Simulation summary

crystal  system  functional  WBI(B–N_leaving)  net atomic charge of the boron centre from intrinsic atomic orbitals [e]  IAO-derived partial atomic charge on the N being displaced [e]  B-O WBO (newly formed bond)
the fourth intermediate in the aqueous cleavage of the B-N bond of B(NH2)2-NHB(NH2)2 (a cluster model of boron nitride) by acid hydrolysis with H3O⁺  3 further explicit waters, etchant at 1 mol/L, associative path; at this point: adduct  ωB97M-V/SMD//B3LYP-D4  0.69  0.83  -0.69  0.97